First-principles data

Q: What does r²SCAN give for a neutral vacancy on the Zn sublattice (V(Zn)) in rock-salt ZnO (32-atom simulation cell)?
A: The net spin moment of the cell is 2 μB and the largest spin moment on one atom is 0.130 μB.

Task: estimate the r2SCAN+SOC result for neutral antisite Al on the Sc sublattice (Al(Sc)) (next to 8 Sc and 4 Sn) in Sc6AlSn [#123] (supercell size: 32 atoms, reference: pure elements) (remark: doubtful: it includes the strain energy of another functional's geometry).
Answer: formation energy -0.3 eV

Q: What does r²SCAN give for Bi substituting for Cu in CuAu-ordered CuInS2 [P-4m2] (1 in 8)?
A: The substitution energy is 2.5 eV.

Q: What does HSE give for a slab model of the (010) surface of Li2PbO3 (approx. thickness 14 Å, Zr instead of the outermost Pb)?
A: The electron affinity is 4.7 eV.